isolated neutral Zr–La atom pair, lowest potential curve found, separated-atom asymptote set to zero | scalar-relativistic PBE0 (remark: not checked against measurements) | interaction energy at a separation of 2.4 Å: -2.788 eV